First-principles data

Formula	Space group	Case	Method	Remark	Result
a-InGaZnO (In:Ga:Zn = 5:1:3)	-	Zn atom (bonded to 4 O; 3.22 Å from the defect) at an O vacancy (charge +2; the missing O was bonded to 2 In and 1 Zn; nearest metals Zn at 2.2 Å, In at 2.3 Å, In at 2.7 Å, Zn at 3.2 Å and In at 3.3 Å)	HSE06 on r²SCAN geometries	such values missed their lab check; a learned potential made the glass	⁶⁷Zn quadrupolar coupling constant C_Q -18.4 MHz
clean NiAl(110) slab	-	surface Al atom (bonded to 6 Ni and 3 Al, and to Cl and Mo of the adsorbate; 0.1 Å above the adsorbate-free surface's top heavy atom) beside reacted MoOCl4 (split into Cl3MoO (on Al and Ni) and Cl (on Al and Ni)), coverage 1.08 × 10¹⁴ cm⁻²	PBEsol ΔSCF on r²SCAN+rVV10 geometries	its lab check passed, but had no case like this; its calibration, in a metal, may not carry over; other products may be lower	Al 2p3/2 binding energy (referenced to the Fermi level, calibrated to one measured line) 72.94 eV
V_O defect in the interface region of a-Al2O3 on a-InGa3Zn2O8	-	6.7 Å into the amorphous InGa3Zn2O8 from interface 2, total charge 0, reaction: the O vacancy + H2 → 2 H on its cations	RPBE	one path at one site in one model; not checked against measurements	E_IS − E(site⁰) − E(H2, gas) 0.95 eV; apparent activation energy relative to the separated neutral site and gas-phase H2 2.11 eV; energy of the reaction-path end point relative to the neutral site and H2 at infinite separation 1.42 eV
cubic BAs	-	pair made of interstitial hydrogen and interstitial hydrogen, charge 0, C3v symmetry, local vibrational mode: the highest of 6, mainly a stretch of B-H	r²SCAN	the cell may be too small	kinetic energy distribution (KED) fraction of the mode for the defect H nearest B 0.93; fraction of the mode's kinetic energy on a B atom 1.18 Å from the defect's H atom 0.07; angular deviation of the atomic motion from ⟨111⟩ for the defect H with the shortest H–B distance 0 deg
gas-phase ion-pair formation e⁻ + MeOCH2CH2OMe → CH3OCHCH2OCH3⁺ + H⁻ + e⁻	-	parent molecule: 1,2-dimethoxyethane	CCSD(T)//ωB97X-D3(BJ)	not checked against measurements	thermodynamic threshold (T = 0 K) 9.67 eV
gaseous TiCl4(PH3)	-	name: tetrachloro(phosphine)titanium	binary-encounter-Bethe (BEB) theory on Hartree-Fock orbitals with an ωB97M-V threshold	not checked against measurements; Hartree-Fock's electronic state may differ from DFT's	electron-impact ionization rate constant (Maxwellian EEDF, T_e = 2 eV) 3e-16 m³/s; electron-impact ionization rate constant (Maxwellian EEDF, T_e = 3 eV) 3e-15 m³/s; electron-impact ionization rate constant (Maxwellian EEDF, T_e = 5 eV) 2.3e-14 m³/s; electron-impact ionization rate constant (Maxwellian EEDF, T_e = 10 eV) 1.3e-13 m³/s
ordered Sc0.125Al0.875N	Cm, no. 8	scandium-site lanthanum, chemically ordered alloy	r²SCAN with HSE06 band edges + a polaron self-interaction correction	-	ZPL energy for electron capture by the +1 charge state 4.10 eV; lattice relaxation energy for electron capture by the +1 charge state 0.65 eV; mean phonon energy of the q → q − 1 electron-capture transition with q = +1 68 meV; lower limit of the Huang-Rhys parameter for electron capture at q = +1 9.6; classical electron capture barrier ΔE_b (initial charge +1) 4.52 eV; PL band width W(300 K) for electron capture by the +1 state 0.53 eV
a-InGaZnO (In:Ga:Zn = 2:1:1)	-	O atom (bonded to 3 In; 3.02 Å from the defect) at an O vacancy (charge 0; the missing O was bonded to 1 In, 1 Ga and 1 Zn; nearest metals Ga at 1.4 Å, In at 1.8 Å, Zn at 2.0 Å, In at 3.6 Å and In at 3.8 Å)	r²SCAN	not checked against measurements; a learned potential made the glass; with the core hole its sign may differ	initial-state contribution to the O 1s binding energy shift from the average over O atoms in the defect-free film -0.75 eV; initial-state ΔBE(O 1s) vs. the same atom without the defect 0.09 eV